Relaxed structures from a DFT study of N on O's site near the interface of amorphous Al2O3 on amorphous In3GaZn2O8

They can include metastable forms and reference structures, such as a clean host or a free molecule. Learned potentials proposed many of the starting structures, and made any amorphous part.

A periodic cell (Al52Ga10In30NO157Zn20, charge +1), relaxed in r2SCAN:
270
Lattice="11 0 0 0 11 0 0 0 26.1985" pbc="T T T"
O 7.515 9.461 0.245
O 0.346 10.143 0.214
In 8.289 3.462 0.326
In 2.531 3.765 0.595
O 5.561 7.119 0.632
Zn 6.845 0.204 0.803
Zn 3.538 0.39 0.755
O 9.305 5.124 0.948
Ga 5.724 5.22 1.069
In 3.48 7.455 1.122
In 9.388 9.175 1.06
O 5.941 3.154 1.178
O 1.326 7.808 1.193
O 3.843 5.216 1.423
In 0.12 6.072 1.399
Zn 0.026 2.49 1.602
O 9.167 2.227 1.738
O 3.288 9.719 1.719
O 3.267 2.086 1.888
Zn 1.349 9.754 1.958
O 1.036 4.013 2.279
O 9.389 7.484 2.337
O 5.875 0.103 2.472
O 0.873 0.774 2.607
Zn 8.482 5.663 2.613
O 8.888 10.492 2.639
O 6.572 5.62 2.755
In 5.283 2.115 2.851
O 3.918 7.286 3.189
Zn 4.047 5.252 3.421
Ga 10.35 0.116 3.542
Ga 2.342 1.608 3.458
Zn 8.845 2.75 3.547
In 4.429 9.54 3.47
O 0.561 6.576 3.615
O 0.221 9.418 3.743
O 7.132 1.99 3.973
O 9.442 4.536 4.009
Ga 10.174 7.777 3.982
O 6.296 8.887 4.08
O 3.693 0.548 4.194
O 4.712 3.623 4.235
In 7.336 10.7 4.193
In 0.655 4.512 4.317
Zn 2.309 7.245 4.429
In 6.455 6.894 4.536
O 9.988 1.5 4.642
O 1.76 2.64 4.864
O 2.628 5.367 4.873
O 8.795 7.26 5.138
O 3.172 8.963 5.12
Zn 1.41 9.699 5.291
In 6.334 2.964 5.634
O 6.921 5.098 5.689
O 8.935 10.094 5.694
O 6.398 0.41 6
Zn 4.367 0.503 6.015
In 8.997 4.999 6.074
O 0.862 7.891 6.051
In 3.203 3.904 6.151
O 0.082 4.751 6.348
O 5.255 7.053 6.282
In 9.174 1.028 6.527
Zn 1.131 1.707 6.501
O 4.564 2.38 6.605
O 8.136 2.971 6.747
O 1.074 10.765 6.795
In 8.815 8.43 7.008
In 3.856 8.301 7.084
Zn 5.89 5.582 7.335
Zn 0.415 6.313 7.35
N 1.617 7.875 7.42
O 10.601 2 7.583
O 4.29 10.352 7.62
O 2.142 2.899 7.708
O 9.426 6.467 7.701
In 6.406 10.761 8.044
O 4.22 4.752 8.055
Ga 0.907 9.544 8.15
O 7.138 8.73 8.2
O 8.342 0.546 8.403
In 4.003 2.578 8.691
O 10.144 9.189 8.756
O 5.954 1.738 8.901
In 7.788 2.793 8.856
O 6.86 4.851 8.901
In 0.404 3.054 9.121
O 4.088 8.067 9.225
Zn 8.636 5.62 9.29
O 9.455 3.876 9.703
O 1.726 9.705 9.804
In 3.887 10.142 9.847
Zn 2.346 7.563 9.945
O 3.226 1.126 10.014
In 4.872 5.214 10.048
In 9.288 0.099 10.172
In 6.715 8.311 10.227
O 5.99 10.291 10.232
Ga 10.24 8.08 10.313
O 10.828 1.41 10.436
O 1.881 3.721 10.396
O 0.619 6.912 10.517
O 8.605 7.201 10.471
Zn 1.454 0.461 10.685
O 4.662 3.261 10.704
Zn 5.969 1.631 10.912
O 7.958 1.666 10.873
O 3.264 6.26 11.135
O 6.056 6.516 11.153
O 9.891 9.525 11.499
Ga 3.051 2.686 11.565
In 9.276 2.919 11.843
In 1.499 5.259 11.864
O 3.704 9.508 11.99
Zn 7.977 6.308 12.163
O 2.101 1.249 12.341
In 4.526 7.471 12.328
O 10.846 4.045 12.408
O 7.944 4.471 12.568
O 6.301 8.653 12.554
O 5.253 1.272 12.673
Zn 5.459 10.388 12.768
O 2.904 3.985 12.875
O 10.014 1.397 13.303
Ga 9.928 8.971 13.289
O 8.69 7.579 13.472
Ga 0.835 1.424 13.622
In 2.45 9.47 13.649
O 0.623 8.353 13.697
O 0.953 5.642 14.03
O 3.425 7.542 14.012
Al 10.961 4.22 14.142
Ga 5.859 2.076 14.19
O 5.676 3.919 14.233
Al 7.531 4.2 14.268
Zn 3.83 4.476 14.38
O 7.676 2.398 14.463
In 7.129 8.519 14.551
O 6.281 10.427 14.642
O 1.277 10.923 14.589
O 0.903 2.869 14.748
O 9.387 9.915 14.804
Al 0.745 7.081 14.938
O 9.426 4.506 14.968
In 9.127 1.08 15.216
O 7.271 5.705 15.325
O 3.05 9.387 15.718
O 10.192 7.243 15.831
O 5.21 1.571 15.904
O 4.033 5.767 15.902
Al 8.96 5.952 15.933
Al 3.634 7.639 15.86
O 5.615 7.681 15.913
O 1.907 6.897 16.22
Al 6.102 0.057 16.262
O 2.979 3.527 16.289
Al 9.748 8.947 16.296
Al 1.798 10.512 16.281
Al 5.762 5.846 16.369
Al 1.2 2.642 16.513
O 8.062 8.468 16.606
O 10.36 2.058 16.707
Al 2.351 5.197 16.691
O 7.785 0.392 16.772
O 2.027 1.136 16.881
Al 4.514 2.866 16.947
O 0.258 9.708 16.944
O 0.611 4.316 17.053
O 5.721 4.173 17.207
Al 9.752 3.568 17.435
O 5.472 9.847 17.383
O 8.861 5.143 17.504
Al 6.521 8.279 17.474
O 8.013 2.87 17.848
O 3.843 7.756 17.857
O 6.601 6.41 17.951
Al 7.244 4.449 18.111
O 2.562 10.249 18.217
Al 7.883 1.207 18.34
Al 4.069 9.41 18.347
O 4.178 2.022 18.438
O 2.519 5.311 18.445
Al 2.508 1.129 18.709
Al 0.803 9.614 18.684
O 1.394 2.576 18.806
Al 2.69 6.971 18.941
Al 1.084 4.379 19.09
O 6.441 0.596 19.183
O 10.156 3.496 19.228
O 1.3 7.995 19.171
O 6.802 8.56 19.235
O 10.127 9.092 19.298
O 9.295 0.875 19.367
Al 10.854 1.85 19.545
O 0.004 5.747 19.494
O 0.762 0.21 19.567
Al 7.185 6.829 19.679
Al 5.035 1.546 19.945
O 7.472 4.749 19.87
Al 10.638 7.442 19.937
Al 9.399 5.048 20.016
O 8.89 6.82 20.058
O 4.504 9.376 20.143
Al 6.353 9.999 20.3
Al 9.444 10.354 20.28
O 3.325 0.885 20.395
O 3.412 6.796 20.537
O 5.863 2.854 20.934
O 1.822 4.313 20.888
O 5.904 6.412 20.861
O 7.939 10.211 21.095
O 0.402 1.913 21.283
Al 6.086 4.663 21.299
Al 4.793 7.78 21.292
O 5.527 0.374 21.408
Al 0.915 0.199 21.471
Al 3.756 10.49 21.492
Al 2.923 5.504 21.622
O 2.044 9.835 21.562
O 9.748 4.673 21.725
O 0.125 7.432 21.653
O 10.378 10.409 21.756
O 6.137 8.784 21.968
Al 1.362 3.097 22.084
O 4.34 4.584 22.191
Al 6.406 1.715 22.255
Al 1.683 8.159 22.404
Al 0.129 5.76 22.567
O 3.607 8.278 22.593
O 8.1 2.156 22.674
Al 7.542 9.512 22.664
O 7.136 4.79 22.817
O 1.904 6.32 22.797
Al 8.696 3.885 22.907
O 2.761 2.399 22.969
O 0.668 4.062 23.322
O 3.931 10.899 23.322
O 0.966 0.437 23.448
Al 10.44 9.987 23.449
Al 4.113 3.409 23.504
O 8.974 8.857 23.483
O 7.01 10.988 23.639
O 5.554 2.376 23.681
Al 2.607 0.876 23.882
O 0.743 8.818 23.881
O 10.092 5.933 23.994
O 4.999 6.399 24.091
Al 8.338 1.244 24.226
Al 6.541 5.705 24.245
Al 4.105 7.851 24.218
Al 5.354 10.739 24.37
Al 9.275 7.367 24.475
O 9.771 0.285 24.579
O 9.259 3.46 24.551
O 5.348 9.04 24.829
Al 10.945 4.093 24.916
O 7.563 7.055 24.851
O 3.983 3.398 25.282
Al 0.454 0.717 25.353
O 2.791 8.024 25.367
O 2.278 0.758 25.567
Al 5.643 2.585 25.607
O 6.561 4.545 25.588
Al 1.007 8.454 25.645
O 7.409 1.738 25.657
O 5.134 0.74 25.83
O 0.333 2.457 25.837
Al 6.528 8.157 25.827
O 10.245 7.843 25.858
O 1.044 5.041 25.965

A periodic cell (Al52Ga10In30NO157Zn20, charge +3, net moment 2 μB), relaxed in r2SCAN:
270
Lattice="11 0 0 0 11 0 0 0 26.1985" pbc="T T T"
In 8.33 3.421 0.313
O 7.548 9.401 0.309
O 0.406 10.112 0.256
In 2.534 3.707 0.505
O 5.607 7.09 0.649
Zn 6.818 0.134 0.759
Zn 3.565 0.342 0.762
O 9.336 5.099 0.91
Ga 5.767 5.183 0.993
O 6 3.134 1.106
In 3.547 7.401 1.145
In 9.453 9.17 1.06
In 0.15 6.061 1.283
O 1.407 7.758 1.261
O 3.873 5.152 1.382
Zn 0.052 2.612 1.631
O 9.21 2.245 1.794
O 3.322 9.661 1.77
O 3.306 2.053 1.902
Zn 1.375 9.732 1.991
O 1.037 4.192 2.307
O 9.604 7.44 2.318
O 5.832 0.094 2.485
O 0.854 0.848 2.589
Zn 8.574 5.676 2.594
O 6.667 5.498 2.655
O 8.961 10.44 2.7
In 5.406 2.135 2.756
O 4.146 7.145 3.245
Zn 3.921 4.962 3.325
Ga 2.336 1.649 3.446
In 4.477 9.536 3.496
Ga 10.407 0.147 3.567
Zn 8.909 2.728 3.612
O 0.314 9.472 3.852
O 7.2 1.947 3.982
O 9.476 4.534 4.024
O 0.669 6.74 4.04
Ga 10.206 7.843 4.018
O 6.326 8.87 4.077
O 4.637 3.388 4.193
In 7.317 10.718 4.165
O 3.262 0.268 4.34
In 6.232 6.79 4.276
In 0.623 4.634 4.409
Zn 2.512 7.183 4.456
O 10.065 1.455 4.797
O 1.7 2.73 4.805
O 2.715 5.308 4.86
O 8.705 7.22 4.96
Zn 1.828 9.82 5.089
O 3.394 8.726 5.265
O 6.714 4.949 5.571
In 6.238 2.796 5.67
O 8.681 10.072 5.733
O 6.181 0.478 5.959
In 8.827 5.025 6
Zn 4.122 0.584 6.09
In 3.101 3.919 6.247
Zn 0.993 1.682 6.288
O 5.892 7.274 6.385
O 10.917 4.805 6.515
In 9.042 0.972 6.581
O 1.378 10.78 6.589
O 4.412 2.414 6.709
O 8.14 2.961 6.733
In 8.028 8.293 6.706
O 1.16 7.773 6.888
In 4.371 8.416 7.192
Zn 5.863 5.495 7.264
N 2.228 7.356 7.393
O 1.937 2.841 7.63
O 8.963 6.552 7.575
O 4.195 10.445 7.708
O 10.739 1.289 7.825
Zn 10.927 6.253 7.787
In 6.235 0.011 8.115
O 4.143 4.874 8.058
Ga 0.525 10.517 8.163
O 6.848 8.963 8.283
O 8.167 0.748 8.451
O 9.98 9.602 8.73
O 5.8 1.945 8.88
In 3.732 2.744 8.879
In 7.681 2.896 8.873
O 6.769 4.892 8.916
In 0.293 3.091 9.026
Zn 8.491 5.732 9.307
O 4.122 8.12 9.302
O 9.417 3.979 9.505
O 0.411 7.01 9.565
Zn 2.351 7.265 9.578
O 1.553 10.093 9.629
In 3.692 10.165 9.886
O 1.905 3.777 10.117
In 4.921 5.222 10.09
Ga 10.172 8.293 10.056
In 9.23 0.195 10.173
O 3.273 1.209 10.248
In 6.63 8.491 10.334
O 5.828 10.498 10.34
O 8.553 7.361 10.392
O 10.712 1.605 10.533
Zn 1.371 0.694 10.79
O 4.704 3.315 10.804
Zn 5.963 1.587 10.858
O 7.907 1.738 10.907
O 3.143 6.254 11.074
O 6.01 6.595 11.172
O 9.923 9.572 11.451
Ga 3.51 2.275 11.95
In 9.285 2.907 11.902
In 1.712 4.894 11.865
O 3.607 9.53 11.984
Zn 7.957 6.367 12.107
In 4.419 7.511 12.286
O 10.882 4.049 12.384
O 2.121 1.062 12.516
O 7.962 4.519 12.494
O 6.217 8.732 12.531
O 5.083 1.37 12.706
Zn 5.332 10.433 12.773
O 3.006 3.714 12.966
Ga 9.919 8.971 13.228
O 10.008 1.397 13.325
O 8.625 7.638 13.395
O 0.606 8.295 13.588
Ga 0.808 1.371 13.731
In 2.371 9.505 13.658
O 1.101 5.561 14.02
O 3.381 7.562 13.995
Al 10.995 4.22 14.135
Ga 5.871 2.118 14.235
O 5.692 3.952 14.185
Al 7.543 4.244 14.206
O 7.69 2.418 14.383
Zn 3.836 4.458 14.455
In 7.118 8.588 14.527
O 6.246 10.514 14.596
O 1.138 10.848 14.68
O 0.904 2.861 14.771
O 9.368 9.902 14.761
O 9.433 4.537 14.876
Al 0.786 7.043 14.852
In 9.107 1.077 15.227
O 7.279 5.718 15.291
O 10.207 7.226 15.728
O 3.059 9.412 15.697
Al 3.63 7.659 15.847
O 5.202 1.608 15.916
O 4.038 5.793 15.895
Al 8.97 5.948 15.891
O 5.627 7.71 15.884
O 1.897 6.918 16.194
Al 9.773 8.923 16.241
Al 6.074 0.077 16.256
O 2.982 3.549 16.296
Al 5.778 5.871 16.347
Al 1.793 10.488 16.33
Al 1.2 2.641 16.547
O 8.082 8.472 16.574
O 10.352 2.056 16.708
Al 2.328 5.222 16.684
O 7.76 0.406 16.754
O 2.043 1.131 16.875
Al 4.509 2.896 16.976
O 0.248 9.669 16.969
O 0.603 4.322 17.053
O 5.729 4.193 17.186
O 5.475 9.852 17.369
Al 9.754 3.559 17.455
O 8.869 5.131 17.455
Al 6.547 8.291 17.458
O 8.013 2.864 17.848
O 3.844 7.759 17.841
O 6.622 6.425 17.929
Al 7.255 4.454 18.087
O 2.564 10.234 18.211
Al 7.886 1.2 18.34
O 4.181 2.029 18.45
O 2.517 5.32 18.434
Al 4.082 9.405 18.35
Al 2.514 1.119 18.708
Al 0.796 9.589 18.702
O 1.391 2.57 18.781
Al 2.709 6.971 18.944
Al 1.097 4.379 19.093
O 6.449 0.583 19.187
O 10.157 3.489 19.239
O 1.315 7.982 19.2
O 6.822 8.566 19.223
O 10.142 9.079 19.343
O 9.302 0.864 19.366
Al 10.858 1.841 19.545
O 0.016 5.734 19.524
O 0.773 0.2 19.565
Al 7.203 6.832 19.665
O 7.487 4.744 19.849
Al 5.045 1.534 19.945
Al 9.407 5.039 20.036
Al 10.649 7.431 19.964
O 8.901 6.809 20.07
O 4.522 9.363 20.147
Al 6.373 9.989 20.304
Al 9.459 10.353 20.298
O 3.338 0.867 20.392
O 3.443 6.784 20.532
O 5.892 2.838 20.924
O 1.865 4.289 20.871
O 5.932 6.404 20.854
O 7.955 10.202 21.109
O 0.428 1.9 21.279
Al 6.119 4.651 21.273
Al 4.819 7.766 21.291
O 5.542 0.358 21.417
Al 0.935 0.186 21.458
Al 3.773 10.476 21.493
Al 2.958 5.486 21.608
O 2.061 9.824 21.577
O 9.763 4.662 21.743
O 0.134 7.419 21.683
O 10.393 10.417 21.778
O 6.165 8.762 21.98
Al 1.405 3.075 22.066
Al 6.442 1.697 22.228
O 4.376 4.57 22.185
Al 1.71 8.139 22.409
Al 0.166 5.736 22.556
O 3.633 8.256 22.602
O 8.134 2.104 22.675
Al 7.588 9.468 22.666
O 7.168 4.753 22.795
O 1.937 6.299 22.785
Al 8.718 3.83 22.895
O 2.794 2.365 22.959
O 0.708 4.039 23.298
O 3.947 10.867 23.331
O 0.978 0.426 23.483
Al 4.151 3.374 23.473
O 9.03 8.838 23.503
Al 10.497 9.986 23.468
O 5.591 2.333 23.666
O 7.055 10.928 23.663
Al 2.629 0.851 23.888
O 0.795 8.805 23.904
O 10.174 5.896 24.032
O 5.05 6.388 24.117
Al 8.364 1.181 24.224
Al 6.593 5.687 24.21
Al 4.139 7.83 24.221
Al 5.383 10.701 24.348
O 9.295 3.434 24.544
Al 9.344 7.342 24.478
O 9.808 0.257 24.638
O 7.623 7.027 24.846
O 5.384 9.014 24.849
Al 10.955 4.139 24.869
O 4.028 3.36 25.256
Al 0.486 0.726 25.386
O 2.844 8 25.404
O 6.61 4.519 25.545
O 2.314 0.753 25.586
Al 5.689 2.545 25.555
O 7.447 1.694 25.658
Al 1.076 8.438 25.659
O 5.165 0.696 25.829
Al 6.572 8.114 25.816
O 0.397 2.486 25.875
O 1.113 5.039 25.902
O 10.321 7.804 25.878

A periodic cell (Al52Ga10In30NO157Zn20, charge +4, net moment 1 μB), relaxed in r2SCAN:
270
Lattice="11 0 0 0 11 0 0 0 26.1985" pbc="T T T"
O 0.423 10.138 0.247
In 8.374 3.438 0.323
O 7.572 9.379 0.336
In 2.54 3.68 0.473
O 5.623 7.071 0.642
Zn 6.855 0.116 0.748
Zn 3.585 0.356 0.749
O 9.394 5.091 1.004
Ga 5.785 5.178 1.028
O 6.049 3.129 1.121
In 3.558 7.408 1.109
In 9.473 9.16 1.109
O 1.42 7.788 1.24
O 3.88 5.14 1.392
In 0.208 6.063 1.38
Zn 0.089 2.551 1.615
O 9.242 2.24 1.801
O 3.366 9.695 1.758
O 3.393 2.043 1.928
Zn 1.423 9.77 1.956
O 1.15 4.068 2.314
O 9.586 7.454 2.413
O 5.944 10.989 2.545
O 0.909 0.837 2.612
Zn 8.577 5.697 2.647
In 5.533 2.043 2.744
O 6.678 5.521 2.697
O 9.001 10.425 2.76
O 4.171 7.262 3.172
Zn 3.817 4.719 3.257
Ga 2.401 1.642 3.448
In 4.511 9.48 3.493
Ga 10.454 0.145 3.602
Zn 8.988 2.757 3.615
O 0.797 6.636 3.814
O 0.4 9.474 3.825
O 7.313 1.917 4.016
Ga 10.402 7.83 4.025
O 4.836 3.378 4.122
O 9.549 4.56 4.091
In 7.376 10.618 4.236
In 6.033 6.694 4.332
O 3.351 0.27 4.355
In 0.695 4.55 4.372
Zn 2.622 7.096 4.409
O 6.269 8.811 4.41
O 10.174 1.495 4.809
O 2.769 5.21 4.817
O 1.8 2.68 4.867
Zn 1.895 9.905 5.038
O 9.195 7.303 5.308
O 3.306 8.688 5.273
In 6.364 2.958 5.595
O 6.961 5.089 5.661
O 8.824 10.134 5.792
O 6.329 0.522 5.99
Zn 4.305 0.699 6.013
In 9.066 5.179 6.092
O 5.036 6.742 6.202
Zn 1.06 1.6 6.295
In 2.977 4.001 6.424
In 9.032 1.064 6.541
O 4.508 2.545 6.625
O 0.182 4.781 6.556
O 0.731 7.844 6.616
O 1.327 10.685 6.603
O 8.2 3.004 6.796
N 1.319 6.923 7.013
In 8.699 8.42 7.033
In 4.504 8.474 7.049
Zn 5.822 5.418 7.299
O 4.274 10.492 7.622
O 10.731 1.246 7.811
O 2.015 2.66 7.763
O 9.31 6.433 7.86
In 6.356 10.877 8.039
O 6.814 8.712 8.062
O 4.07 4.737 8.168
Ga 0.461 10.481 8.16
O 8.239 0.663 8.487
Zn 0.154 5.741 8.486
O 9.946 9.412 8.625
In 3.924 2.566 8.754
O 5.863 1.785 8.894
In 7.645 2.856 8.876
O 6.702 4.851 8.94
In 0.242 2.921 9.039
O 3.9 8.146 9.069
Zn 8.413 5.655 9.397
O 9.323 3.861 9.641
O 1.502 10.024 9.609
O 1.207 4.6 9.693
Zn 2.286 7.491 9.783
In 3.688 10.174 9.772
O 0.468 7.129 10.007
In 4.818 5.196 10.118
Ga 10.117 8.299 10.148
O 3.207 1.196 10.213
O 5.847 10.377 10.195
In 9.167 0.231 10.288
In 6.619 8.428 10.263
O 8.498 7.366 10.416
O 10.761 1.522 10.553
O 4.628 3.251 10.727
Zn 1.375 0.534 10.848
Zn 5.933 1.489 10.872
O 7.848 1.709 10.979
O 3.159 6.284 11.097
O 5.954 6.604 11.119
O 9.854 9.626 11.459
In 1.535 5.076 11.755
Ga 3.48 2.283 11.948
In 9.202 2.966 11.902
O 3.578 9.53 11.913
Zn 7.909 6.417 12.151
In 4.426 7.514 12.32
O 10.902 3.937 12.354
O 2.109 1.076 12.524
O 7.881 4.562 12.464
O 6.197 8.736 12.527
O 5.04 1.348 12.683
O 2.907 3.824 12.778
Zn 5.262 10.402 12.83
O 9.959 1.407 13.305
Ga 9.89 9.025 13.26
O 8.604 7.686 13.397
O 0.576 8.349 13.564
In 2.352 9.538 13.64
Ga 0.759 1.401 13.714
O 0.998 5.634 13.89
O 3.339 7.601 13.983
O 5.607 3.939 14.122
Al 10.977 4.23 14.091
Ga 5.834 2.109 14.227
Al 7.468 4.261 14.177
O 7.646 2.446 14.353
Zn 3.737 4.452 14.376
In 7.094 8.616 14.545
O 6.206 10.54 14.598
O 0.908 2.895 14.744
O 1.111 10.88 14.663
O 9.402 4.566 14.792
Al 0.742 7.075 14.816
O 9.335 9.94 14.78
In 9.07 1.114 15.223
O 7.235 5.729 15.251
O 10.169 7.252 15.7
O 3.028 9.433 15.677
O 4.009 5.803 15.844
Al 8.945 5.95 15.84
Al 3.595 7.674 15.838
O 5.169 1.619 15.905
O 5.597 7.725 15.873
O 1.861 6.909 16.143
Al 6.046 0.096 16.271
O 2.966 3.566 16.251
Al 5.741 5.885 16.329
Al 9.746 8.942 16.256
Al 1.767 10.513 16.32
Al 1.178 2.661 16.527
O 8.05 8.499 16.569
O 7.733 0.435 16.746
O 10.331 2.09 16.673
Al 2.31 5.234 16.674
O 2.022 1.156 16.866
Al 4.487 2.918 16.961
O 0.592 4.339 17.031
O 0.23 9.687 16.963
O 5.716 4.207 17.154
O 8.847 5.137 17.4
O 5.451 9.859 17.365
Al 9.741 3.576 17.462
Al 6.521 8.297 17.459
O 8 2.881 17.849
O 3.809 7.774 17.818
O 6.602 6.434 17.912
Al 7.241 4.474 18.07
O 2.548 10.255 18.196
Al 7.874 1.218 18.343
O 4.17 2.055 18.441
O 2.509 5.332 18.42
Al 4.06 9.417 18.351
Al 2.503 1.139 18.705
Al 0.789 9.609 18.7
O 1.377 2.589 18.778
Al 2.698 6.98 18.945
Al 1.097 4.394 19.104
O 6.436 0.591 19.174
O 10.146 3.507 19.24
O 1.308 7.998 19.188
O 6.81 8.571 19.217
O 10.136 9.096 19.337
O 9.298 0.883 19.36
O 0.011 5.748 19.521
O 0.768 0.219 19.57
Al 10.853 1.861 19.559
Al 7.2 6.838 19.659
O 7.488 4.767 19.833
Al 5.04 1.55 19.939
Al 10.646 7.448 19.961
Al 9.404 5.056 20.053
O 8.899 6.826 20.066
O 4.514 9.374 20.139
Al 6.369 9.998 20.302
Al 9.461 10.372 20.297
O 3.34 0.878 20.382
O 3.446 6.793 20.522
O 5.932 6.413 20.85
O 5.904 2.85 20.917
O 1.868 4.306 20.871
O 7.955 10.217 21.101
O 0.431 1.921 21.288
Al 6.12 4.664 21.276
Al 4.821 7.778 21.282
O 5.544 0.372 21.413
Al 0.937 0.204 21.469
Al 3.777 10.488 21.493
Al 2.968 5.498 21.609
O 2.064 9.841 21.577
O 0.142 7.436 21.676
O 9.766 4.683 21.759
O 10.394 10.434 21.779
O 6.166 8.775 21.963
Al 1.412 3.095 22.077
Al 6.452 1.71 22.223
O 4.384 4.577 22.182
Al 1.718 8.157 22.409
Al 0.181 5.762 22.557
O 3.644 8.273 22.593
O 8.147 2.113 22.692
Al 7.592 9.469 22.655
O 7.171 4.758 22.797
O 1.952 6.322 22.78
Al 8.723 3.84 22.91
O 2.808 2.382 22.957
O 0.731 4.071 23.309
O 3.961 10.877 23.337
O 0.997 0.438 23.482
Al 4.171 3.383 23.474
O 9.031 8.843 23.499
Al 10.495 9.987 23.467
O 5.61 2.339 23.668
O 7.062 10.923 23.663
Al 2.646 0.869 23.885
O 0.791 8.81 23.904
O 10.225 5.939 24.052
O 5.061 6.393 24.11
Al 8.361 1.158 24.221
Al 6.601 5.686 24.22
Al 4.154 7.838 24.21
Al 5.395 10.704 24.356
Al 9.355 7.363 24.495
O 9.821 0.266 24.628
O 9.31 3.511 24.563
Al 10.968 4.214 24.875
O 7.64 7.021 24.851
O 5.402 9.014 24.854
O 4.058 3.365 25.26
Al 0.501 0.742 25.368
O 2.851 8.013 25.384
O 2.336 0.795 25.585
Al 5.73 2.564 25.56
O 6.626 4.519 25.56
O 7.482 1.701 25.662
Al 1.074 8.445 25.658
O 5.206 0.699 25.846
Al 6.589 8.106 25.821
O 0.42 2.505 25.863
O 10.313 7.829 25.905
O 1.125 5.068 25.951
